r2SCAN+rVV10 run on SiO2(101) surface in the α-cristobalite phase with a silanol number of 4.9 OH/nm² (single silanols), etch step (*NH)SiF2(CH3) + HCl(g) → *NH2 + SiClF2(CH3)(g) (HCl breaking the last Si-N back bond), A_cell = 1.63 nm² (remark: not checked against measurements) finished: adsorption energy ΔE_ads of the unreacted species (more negative = more strongly bound) = -0.32 eV, overall reaction energy (isolated reactants to isolated products) = 0.03 eV, reaction energy from separated reactants to separated products at the most favorable site found = -0.08 eV, reaction energy from separated reactants to adsorbed products = -0.46 eV, desorption energy of the gas-phase product = 0.49 eV
r²SCAN run on the Si adatom on Si-terminated C11b WSi2(112), top atoms shifted to the lowest form found in the cut's own cell (remark: not checked against measurements; this form of the face wouldn't be stable in equilibrium) finished: hTST prefactor for jumps across [11-1] = 12 THz, imaginary frequency of the transition state across [11-1] (absolute value) = 1.5 THz
r2SCAN+rVV10//rev-vdW-DF2 run on TiCl* to Ti* + Cl* step over Al-terminated Al3Ti(110) pre-covered by Al(CH3) at 5.7 per nm², slab cell with a surface area of 1.4 nm² (remark: the same calculation in rev-vdW-DF2 missed its lab check on clean surfaces' barriers; the layer rearranges into a lower form than its reference; an adsorbed state may be short-lived; the layer has a lower arrangement that the search missed; the search may have missed a lower arrangement of the layer; no saddle, and the path may rise further) finished: ΔE from the separately adsorbed products to the top of the proposed path = 0.67 eV
r2SCAN+rVV10 run on layered perovskite Sr4Ti3O10 (Ruddlesden-Popper type) with Sn occupying 2 of the Ti sites in every 2 formula units, lowest arrangement found, stress-free, space group Cmce (remark: not checked against measurements; the Ruddlesden-Popper cell can't hold tilts that may lower it; functionals give different space groups) finished: O weight at the valence band maximum (VBM) = 0.98, fractional contribution of titanium to the conduction band edge = 0.95
optB88-vdW//rev-vdW-DF2 run on Co(iPr-amd)2 adsorbed on Si-terminated CoSi2(111) precovered with 6.1 H per nm², 1.49 nm² cell, iPr-amd: N,N'-diisopropylacetamidinate (remark: the same calculation in rev-vdW-DF2 missed its lab check on clean surfaces) finished: binding energy to the surface (negative if bound) = -2.29 eV, adsorption energy penalty vs. the clean surface (positive = weaker binding) = 0.56 eV
rev-vdW-DF2 run on CH3CH2OH* dissociation to CH3CHOH* and H* on the Ir(111) surface at a Cp precoverage of 1.9 nm⁻², slab cell with a surface area of 1.61 nm² (remark: this method missed its lab check on clean surfaces' barriers; the layer has a lower arrangement that the search missed; any barrier to entering the layer is left out) finished: transition-state level on the energy profile, with the gas-phase reactant as zero = 0.02 eV
r2SCAN+rVV10 on rev-vdW-DF2 geometries run on fully OH-capped 4H-SiC(0001) surface, one OH per topmost Si, ordered monolayer of the silanetriol C6H7F9O3Si (O-H* + R-Si(OH)3 → O-Si(OH)2R* + H2O, R = 1H,1H,2H,2H-perfluorohexyl), grafting density 3.49 molecules/nm², 2 per simulation cell (remark: not checked against measurements; on the hexagonally stacked one of this polytype's two terraces; the silanes aren't cross-linked) finished: monolayer formation energy per molecule from the uncoated substrate and the vapor (negative values favorable) = -1.09 eV
HSE06 ΔSCF on r2SCAN geometries run on amorphous Ga-Zn-O with Ga:Zn = 5:1, Ga atom (neighbours O at 1.83, 1.84, 1.86 and 1.87 Å; nearest metal Ga at 2.88 Å; 2.1 Å from the defect) at an O vacancy (charge +2; the missing O was bonded to 4 Ga; nearest metals Ga at 2.0 Å, Ga at 2.1 Å, Ga at 2.3 Å, Ga at 2.4 Å and Ga at 3.6 Å) (remark: not checked against measurements; a learned potential made the glass; without the cell's charged background, about 0.2 eV higher per unit of positive charge) finished: Ga 2p chemical shift in binding energy, referenced to the average of all Ga sites in the defect-free film = 0.62 eV
HSE run on gallium mononitride, cadmium-sulfur pair (CdGa–SN), charge +1, spin 1/2, about C1 symmetry, nucleus: Ga with 4 N at 1.94 Å, 1.94 Å from the atom with the most spin (remark: the isotropic part lacks core polarization) finished: smallest-magnitude principal value of the ⁶⁹Ga hyperfine tensor = -93.8 MHz, ⁶⁹Ga principal hyperfine coupling constant (second largest in magnitude) = -98.4 MHz, largest-magnitude principal value of the ⁶⁹Ga hyperfine tensor = -99.1 MHz
LAK on r2SCAN geometries run on amorphous In-Ga oxide (In:Ga = 1:5), O atom (bonded to 1 In and 2 Ga; 2.69 Å from the defect) at an O vacancy holding one H (charge -1; as H on metal; the missing O was bonded to 1 In and 2 Ga; nearest metals Ga at 1.6 Å, Ga at 2.0 Å, In at 2.2 Å, Ga at 3.3 Å and Ga at 3.3 Å) (remark: such values missed their lab check; a learned potential made the glass; metals trap two of the electrons, and in HSE06 such forms are almost never as stable as charge +1) finished: C_Q(¹⁷O) = 3.70 MHz
r²SCAN run on amorphous In-Ga-O with In:Ga = 3:1, O atom (bonded to 3 In and 1 Ga; 3.50 Å from the defect) at an O vacancy (charge +2; the missing O was bonded to 2 In and 1 Ga; nearest metals Ga at 2.3 Å, In at 2.5 Å, In at 2.5 Å, Ga at 2.6 Å and In at 2.9 Å) (remark: not checked against measurements; a learned potential made the glass; without the cell's charged background, about 0.2 eV higher per unit of positive charge; with the core hole its sign may differ) finished: initial-state chemical shift of the O 1s binding energy from its mean in the defect-free film = 0.69 eV, change in the atom's initial-state O 1s binding energy on introducing the defect = 0.29 eV
r²SCAN run on near-interface Si2O≡Si• center with added H in HfSiO4/Si(001), at a depth of 0.6 Å in Si, measured from interface 2 between its lower (001) face and HfSiO4 (remark: one site in one model; shallow levels aren't counted; a lower structure may be missing) finished: most stable charge state over the full Si bandgap = 0.00 e